First-principles data

| Compound | System | Theory | Remark | Infrared intensity (per cell, field normal to the surface) [km/mol] |
|---|---|---|---|---|
| unpassivated Ge(100) reconstructed into asymmetric dimers with p(2×2) periodicity | band of the antisymmetric C-H stretch of CH3 bonded to N (the lower in wavenumber of 2 such; 2 modes per cell) at the reacting site after the step Hf(NMe2)4 → Hf(NMe2)3* + NMe2*, supercell cross-section 1.3 nm² | rev-vdW-DF2 | not checked against measurements; the product may have lower forms | 9.4 |